Simulation summary

At the HSEsol level, orthorhombic CaPtAl(100) (space group Pnma) (14.2 Å slab) shows a density of states within about 0.2 eV of the Fermi level of 0.473 states/eV per atom.
At the r2SCAN level, ScZrRh2 (space group Fm-3m) shows a density of states within about 0.2 eV of the Fermi level of 0.751 states/eV per atom and a mean Fermi velocity of 4.418 10⁵ m/s.
At the r2SCAN level, tetragonal BaMnP(100) (space group P4/nmm) (3.8 Å slab) shows a density of states within about 0.2 eV of the Fermi level of 0.705 states/eV per atom and a largest spin moment on one atom of 2.988 μB.
According to r²SCAN+SOC, the (110) surface of Au2Al (space group Fm-3m) (17.0 Å film) has a density of states within about 0.2 eV of the Fermi level of 0.359 states/eV per atom.
At the HSE06 level, tetragonal Mg2YAu2(100) (space group I4/mmm) (6.1 Å slab) shows a density of states within about 0.2 eV of the Fermi level of 0.525 states/eV per atom.
At the r2SCAN level, monoclinic K2N2Cl(010) (space group C2/m) (6.3 Å slab) shows a density of states within about 0.2 eV of the Fermi level of 0.488 states/eV per atom.
According to r2SCAN, tetragonal YAg2Al2 (space group P4/nmm) has a density of states within about 0.2 eV of the Fermi level of 0.465 states/eV per atom.
At the r2SCAN level, a (001)-cut slab of LaSn (~13 Å thick, outermost La replaced by Sr) shows a density of states within about 0.2 eV of the Fermi level of 0.817 states/eV per atom.
According to r2SCAN, TiGe (space group Cmcm) has a density of states within about 0.2 eV of the Fermi level of 0.478 states/eV per atom and a mean Fermi velocity of 2.857 10⁵ m/s.
At the r2SCAN level, tetragonal CrAl2(001) (space group I41/amd) (11.5 Å slab) shows a density of states within about 0.2 eV of the Fermi level of 0.448 states/eV per atom, a spin polarisation near the Fermi level of -0.03 % and a largest spin moment on one atom of 3.575 μB.
According to HSEsol+SOC, rhombohedral PdAuIn(11-20) (space group R-3m) (6.6 Å slab) has a density of states within about 0.2 eV of the Fermi level of 0.261 states/eV per atom.
According to r2SCAN, orthorhombic Pt5NiGeSi2(010) (space group Amm2) (5.8 Å slab) has a density of states within about 0.2 eV of the Fermi level of 0.506 states/eV per atom.
According to LDA, monoclinic La2Fe2Al2C(010) (space group C2/m) (8.4 Å slab) has a density of states within about 0.2 eV of the Fermi level of 0.980 states/eV per atom.
At the r2SCAN level, tetragonal Sc2RuNi(110) (space group P4/mmm) (9.0 Å slab) shows a density of states within about 0.2 eV of the Fermi level of 0.743 states/eV per atom.
According to HSE06, hexagonal Rh3Cu(11-20) (space group P-6m2) (8.0 Å slab) has a density of states within about 0.2 eV of the Fermi level of 0.885 states/eV per atom.
At the HSE06 level, hexagonal tantalum arsenide(10-10) (space group P63/mmc) (11.6 Å slab) shows a density of states within about 0.2 eV of the Fermi level of 0.425 states/eV per atom.